With HSE06 on r2SCAN geometries, we obtain for Al interstitial in a-GeSe (charge q = +2, E$_F$ − E$_{VBM}$ = E$_g$/2, mean of the per-cell minimum-energy sites) (remark: not checked against measurements; a learned potential made the glass; charge or spin leaves the guest in some cells) an E$_{sol}$ vs. isolated Al atom of -3.81 eV.
With r2SCAN on r2SCAN+rVV10 geometries, we obtain for one H2 molecule in amorphous-phase HfAl$_2$O$_5$ (lowest-energy interstitial site of one cell, centre 2.39 Å from the nearest pristine host atom, shortest contact with the host H···O 2.16 Å) (remark: not checked against measurements; a learned potential made the glass; for the intact gas, which may also react with the glass) a binding energy of the dissolved species in the host (free gas as zero, negative if bound) of 0.25 eV.
Calculations on an interstitial Hf impurity in hydrogenated silicon nitride dielectric (amorphous SiN:H, [H] = 20 at.%) (charge q = +3, E$_F$ − E$_{VBM}$ = E$_g$/2, mean of the per-cell minimum-energy sites) with r2SCAN+rVV10 on r2SCAN geometries (remark: not checked against measurements; the glass is a bond-switching model; the guest binds to a flaw of the glass in some cells) yield a solution energy relative to bulk Hf of 2.60 eV and an E$_{sol}$ vs. isolated Hf atom of -4.09 eV.
Calculations on Ga interstitial in a-Ga$_2$O$_3$ (charge q = +1, E$_F$ − E$_{VBM}$ = E$_g$/2, mean of the per-cell minimum-energy sites) with PBEsol on r2SCAN geometries (remark: not checked against measurements; a learned potential made the glass; charge or spin leaves the guest in some cells) yield a solution energy relative to bulk Ga of -1.83 eV and an E$_{sol}$ vs. isolated Ga atom of -4.89 eV.
With r²SCAN, we obtain for Ge interstitial in a-La$_2$O$_3$ (charge q = +4, E$_F$ − E$_{VBM}$ = E$_g$/2, mean of the per-cell minimum-energy sites) (remark: not checked against measurements; a learned potential made the glass; the glass settled further in some cells) a solution energy relative to bulk Ge of -0.09 eV and an E$_{sol}$ vs. isolated Ge atom of -3.96 eV.
Calculations on Pt on Ta's site in Ta2C [P-3m1] with r²SCAN (remark: not checked against measurements) yield a defect formation energy of dissolved Pt, chemical potentials fixed by bulk Pt and bulk Ta of 2.39 eV.
Calculations on interstitial chlorine in titanium diboride [P6/mmm] (ground-state configuration, Cl adjacent to 1 B and 3 Ti, Cl$_2$ gas as the Cl reservoir) with PBEsol on rescaled r2SCAN geometries (remark: not checked against measurements) yield a dissolution energy neglecting zero-point vibrations of 11.47 eV and a ΔE$_{sol}$ (with r2SCAN ZPE correction) of 11.55 eV.
Calculations on beryllium on the carbon site in Ti$_2$CN [I4$_1$/amd] (ordered phase of the alloy) with PBEsol on r2SCAN geometries (remark: not checked against measurements) yield a solution energy of Be relative to bulk Be and diamond of 3.02 eV.
With optB86b-vdW on r2SCAN geometries, we obtain for gallium on the aluminum site in OsAl [Pm$\bar{3}$m] (remark: not checked against measurements) a defect formation energy of dissolved Ga, chemical potentials fixed by bulk Ga and bulk Al of 0.95 eV.
Calculations on one Kr atom in hydrogenated amorphous silicon, with 10% H (modelled as H12Si108) (at one cell's lowest site, centred 2.32 Å from the nearest atom of the undisturbed glass, closest contact Kr to H 2.53 Å) with rev-vdW-DF2 on r2SCAN+rVV10 geometries (remark: not checked against measurements; a learned potential made the glass) yield a binding energy of the dissolved species in the host (free gas as zero, negative if bound) of 0.19 eV.
With RPBE on r2SCAN geometries, we obtain for calcium on the vanadium site in vanadium nitride [P$\bar{6}$m2] (remark: not checked against measurements; a structure wasn't relaxed in its final electronic state) a defect formation energy of dissolved Ca, chemical potentials fixed by bulk Ca and bulk V of 4.70 eV.
With PBEsol on r2SCAN geometries, we obtain for an interstitial La atom in amorphous hydrogenated silicon carbonitride, a-SiCN:H, containing 21 at.% H (charge q = +3, E$_F$ − E$_{VBM}$ = E$_g$/2, mean of the per-cell minimum-energy sites) (remark: not checked against measurements; the glass is a bond-switching model; the guest binds to a flaw of the glass in some cells; the glass settled further in some cells) a solution energy relative to bulk La of -0.57 eV and an E$_{sol}$ vs. isolated La atom of -5.32 eV.
Calculations on an extra germanium atom in organosilicate glass (SiCOH) with one methyl group per three Si (charge q = +2, E$_F$ − E$_{VBM}$ = E$_g$/2, mean of the per-cell minimum-energy sites) with DD-PBE0 on r2SCAN geometries (remark: not checked against measurements; the glass is a bond-switching model) yield an E$_{sol}$ vs. isolated Ge atom of -0.05 eV.
Calculations on one Ne atom in amorphous Ga2O3 (at one cell's lowest site, centred 2.45 Å from the nearest atom of the undisturbed glass, closest contact Ne to O 2.57 Å) with r2SCAN+rVV10 (remark: not checked against measurements; a learned potential made the glass) yield a binding energy of the dissolved species in the host (free gas as zero, negative if bound) of 0.06 eV and a vibrational zero-point contribution to the solution energy E$_{sol}$ of 0.03 eV.
With DD-PBE0 on r2SCAN geometries, we obtain for an interstitial Mo atom in sp²-bonded a-BN (charge q = +1, E$_F$ − E$_{VBM}$ = E$_g$/2, mean of the per-cell minimum-energy sites) (remark: not checked against measurements; the glass is a bond-switching model; the glass settled further in some cells) an E$_{sol}$ vs. isolated Mo atom of -3.10 eV.
With optB86b-vdW on r2SCAN geometries, we obtain for calcium on the aluminum site in rhodium aluminide [Pm$\bar{3}$m] (remark: not checked against measurements) a defect formation energy of dissolved Ca, chemical potentials fixed by bulk Ca and bulk Al of 1.76 eV.